First-principles data

Experimentally, InSb (zincblende, F-43m) has a band gap of 0.17 eV (300 K). According to HSE06, trigonal indium antimonide (InSb) (space group P3m1) has a theoretical largest gap near E_F of 0.387 eV and a theoretical HOMO-LUMO energy gap ΔE_HL of 0.387 eV. Measurements on undoped Ta2O5 (phase not stated) find a band gap of 3.9 eV. According to revPBE0, a Bi(Ta) center in B-tantalum pentoxide (on 1 of 8 sublattice sites) has a theoretical largest gap near E_F of 4.059 eV and a theoretical HOMO-LUMO energy gap ΔE_HL of 4.059 eV. At the mBEEF level, a neutral V(S) center (site 2 of 8) in trigonal Zn5HgMg2S8 (space group P3m1) (64-atom supercell) shows a theoretical largest gap near E_F of 1.393 eV and a theoretical HOMO-LUMO energy gap ΔE_HL of 1.393 eV. According to HSE06, trigonal TiZr2Pb3O9 (space group P3m1) has a theoretical largest gap near E_F of 4.018 eV and a theoretical HOMO-LUMO energy gap ΔE_HL of 4.018 eV. According to PBEsol+SOC, a Se(Cl) center (site 3 of 3) in orthorhombic Zn2Cl3Br (space group Pmm2) (on 1 of 12 sublattice sites) (remark: doubtful) has a theoretical largest gap near E_F of 2.149 eV. According to r2SCAN+rVV10, RbScCr2O8 (space group C2/m) has a theoretical largest gap near E_F of 2.709 eV and a theoretical HOMO-LUMO energy gap ΔE_HL of 2.709 eV. At the r2SCAN+rVV10 level, triclinic Mo2SSeTe2 (space group P1) shows a theoretical largest gap near E_F of 0.760 eV and a theoretical HOMO-LUMO energy gap ΔE_HL of 0.760 eV. At the DD-r2SCANH level, a neutral Al(i) center in rhombohedral Al7P5As2 (space group R3m) (56-atom supercell) shows a theoretical largest gap near E_F of 0.599 eV and a theoretical HOMO-LUMO energy gap ΔE_HL of 0.000 eV. According to vdW-DF-cx, a neutral V(O) center (site 2 of 4) in monoclinic ScLaGe2O7 (space group C2) (33-atom supercell) has a theoretical largest gap near E_F of 3.091 eV and a theoretical HOMO-LUMO energy gap ΔE_HL of 3.091 eV. At the M06-HF level, monoclinic Si2CN4 (space group Pc) shows a theoretical largest gap near E_F of 10.63 eV and a theoretical HOMO-LUMO energy gap ΔE_HL of 10.63 eV. According to HSE06, monoclinic Al4Ga3InAs8 (space group Pm) has a theoretical largest gap near E_F of 1.564 eV and a theoretical HOMO-LUMO energy gap ΔE_HL of 1.564 eV. Experiment gives undoped MgSiO3 (enstatite, Pbca) a band gap of 8.8 eV (300 K, normal-incidence specular reflectance). According to rev-vdW-DF2, Pb substituting for Si in high-pressure clinoenstatite (MgSiO3) (space group C2/c) (12.5% Pb) has a theoretical largest gap near E_F of 2.684 eV and a theoretical HOMO-LUMO energy gap ΔE_HL of 2.684 eV.